{"compound": "CaHfCd₄Sb₄", "space_group": "P2/m", "method": "MACE-MPA-0 (machine-learned potential)", "remark": "doubtful: it relaxed to a cell whose proportions differ from the given one's by over 8%", "E_f [eV atom⁻¹]": -0.22}
{"compound": "MnFeNi₂", "space_group": "Pmmm", "system": "+0.8% biaxial strain in the (001) plane", "method": "SevenNet-0 (machine-learned potential)", "remark": "not the ground state", "elastic strain energy [meV per atom]": 1.145, "mean in-plane stress (negative in compression) [GPa]": 1.944}